Compound, Theory, Result
the gas-phase reaction V(OiPr)4 + H2O → V(OH)(OiPr)3 + iPrOH, PBE0-D3(BJ), absolute value of the TS imaginary frequency 836 1/cm; breaking O-H bond length in the transition state 1.273 Å; breaking V-O bond length in the transition state 2.014 Å; transition-state O-H bond length (bond being formed) 1.141 Å; transition-state V-O bond length (bond being formed) 2.037 Å
gas-phase reaction MgMe2 + H2O → MgMe(OH) + CH4, PBE0-D3(BJ), absolute value of the TS imaginary frequency 914 1/cm; breaking O-H bond length in the transition state 1.143 Å; breaking Mg-C bond length in the transition state 2.234 Å; transition-state C-H bond length (bond being formed) 1.541 Å; transition-state Mg-O bond length (bond being formed) 1.971 Å
the gas-phase reaction Sn(NEt2)4 → SnH(NEt2)3 + EtN=CHMe, PBE0-D3(BJ), absolute value of the TS imaginary frequency 760 1/cm; breaking C-H bond length in the transition state 1.783 Å; breaking Sn-N bond length in the transition state 2.227 Å; transition-state Sn-H bond length (bond being formed) 1.987 Å
gas-phase reaction Sn(iPr)(NMe2)3 → SnH(iPr)(NMe2)2 + MeN=CH2, PBE0-D3(BJ), absolute value of the TS imaginary frequency 815 1/cm; breaking C-H bond length in the transition state 1.474 Å; breaking Sn-N bond length in the transition state 2.449 Å; transition-state Sn-H bond length (bond being formed) 1.955 Å
gas-phase reaction Ti(C5Me5)Et3 → Ti(C5Me5)HEt2 + C2H4, PBE0-D3(BJ), absolute value of the TS imaginary frequency 94 1/cm; breaking C-H bond length in the transition state 2.456 Å; breaking Ti-C bond length in the transition state 3.303 Å; transition-state Ti-H bond length (bond being formed) 1.724 Å
gas-phase reaction SiH3(StBu) → SiH2 + tBuSH, PBE0-D3(BJ), absolute value of the TS imaginary frequency 882 1/cm; breaking Si-H bond length in the transition state 1.661 Å; breaking Si-S bond length in the transition state 2.422 Å; transition-state S-H bond length (bond being formed) 1.591 Å
gas-phase reaction ZrCl3(NEt2) → ZrCl3(NHEt) + C2H4, PBE0-D3(BJ), absolute value of the TS imaginary frequency 1707 1/cm; breaking C-H bond length in the transition state 1.292 Å; breaking N-C bond length in the transition state 2.274 Å; transition-state N-H bond length (bond being formed) 1.528 Å
the gas-phase reaction BH2(NEt2) → BH3 + EtN=CHMe, PBE0-D3(BJ), absolute value of the TS imaginary frequency 240 1/cm; breaking C-H bond length in the transition state 2.033 Å; breaking B-N bond length in the transition state 1.684 Å; transition-state B-H bond length (bond being formed) 1.241 Å